We ran DFT-r2SCAN on the (010) surface of Li2Ba2ThS5 in C2/m (8.4 Å film) and found that its calculated electronic band gap is 2.4 eV.

We ran HISS+SOC on a slab model of the (100) surface of CoGe₂ (cobalt germanide) (~7 Å thick, outermost Co replaced by Ir) and found that its calculated electronic band gap is 0.0 eV.

When Mg₂Cd₄SeS₄Te in #8 is calculated with DFT-PBEsol, the calculated electronic band gap is 0.8 eV.

We ran revM06 on Cd₂Pb₃Sn₃S₈ (cadmium lead tin sulfide) in #25 and found that its calculated electronic band gap is 1.4 eV.

We ran DFT (LDA) on the (001) facet of Fe-Pt-Pd compound Fe₄Pt₂Pd₃ in #12 (film 15.3 angstroms in thickness) and found that its calculated electronic band gap is 0.0 eV.

We ran DFT-r2SCAN on Pd2Bi in P-62m and found that its calculated electronic band gap is 0.0 eV. Experimentally, Pd2Bi (phase not stated) has a band gap of 0 eV (a metal, no gap).

We ran DFT-PBEsol on Mg2InGa in F222 and found that its calculated electronic band gap is 0.0 eV.

We ran DFT-HSE06 on the (010) facet of Au₃Sb₂ (gold antimonide) in #72 (film 22.7 angstroms in thickness) and found that its calculated electronic band gap is 0.0 eV.

When the (110) facet of V-Mo-Fe compound V₂MoFe in #225 (film 4.1 angstroms in thickness) is calculated with DFT-HSE06, the calculated electronic band gap is 0.0 eV.

When the Cr-Pd-Ag-Au compound Cr₂Pd₂AgAu₃ in #69 is calculated with PBEsol+DMFT, the calculated electronic band gap is 0.0 eV.

We ran r²SCAN+rVV10+SOC on HfSeTe in Pm and found that its calculated electronic band gap is 0.0 eV.

We ran DFT-PBEsol on the (010) surface of AgInSeTe in Cc (8.8 Å film) and found that its calculated electronic band gap is 1.0 eV.